{"formula": "Cu4Zn5", "sg": "#123", "xc": "r²SCAN+rVV10", "ρ_calc [g/cm3]": 8.35, "cohesive energy [eV atom⁻¹]": 2.82, "density of states at the Fermi level [per eV per atom]": 0.276}
{"formula": "Ti3GaO", "sg": "#63", "xc": "DFT (r2SCAN)", "ρ_calc [g/cm3]": 5.67, "decomposition energy ΔE_d (compound minus competing phases) [meV per atom]": -21, "cohesive energy [eV atom⁻¹]": 5.39, "density of states at the Fermi level [per eV per atom]": 0.65}
{"formula": "La7Pd3", "sg": "#186", "xc": "DFT (r2SCAN)", "ρ_calc [g/cm3]": 6.95, "decomposition energy ΔE_d (compound minus competing phases) [meV per atom]": -16, "cohesive energy [eV atom⁻¹]": 4.52, "density of states at the Fermi level [per eV per atom]": 1.05}
{"formula": "AuAsTe", "sg": "#12", "xc": "r²SCAN+rVV10", "ρ_calc [g/cm3]": 9.21, "decomposition energy ΔE_d (compound minus competing phases) [meV per atom]": 69, "cohesive energy [eV atom⁻¹]": 3.11, "density of states at the Fermi level [per eV per atom]": 0.18}
{"formula": "MgCoGe2O6", "sg": "#15", "xc": "r²SCAN+U", "ρ_calc [g/cm3]": 4.91, "decomposition energy ΔE_d (compound minus competing phases) [meV per atom]": 8}
{"formula": "La3YSc4O12", "sg": "#6", "xc": "DFT (r2SCAN)", "ρ_calc [g/cm3]": 5.57, "decomposition energy ΔE_d (compound minus competing phases) [meV per atom]": 13, "cohesive energy [eV atom⁻¹]": 7.13}
{"formula": "1T-VS2", "sg": "#164", "xc": "r²SCAN+rVV10", "ρ_calc [g/cm3]": 3.62, "decomposition energy ΔE_d (compound minus competing phases) [meV per atom]": 27, "cohesive energy [eV atom⁻¹]": 4.73, "density of states at the Fermi level [per eV per atom]": 0.15}
{"formula": "Cu8Ga7OsO16", "sg": "#1", "xc": "r²SCANh", "ρ_calc [g/cm3]": 6.44, "decomposition energy ΔE_d (compound minus competing phases) [meV per atom]": 228}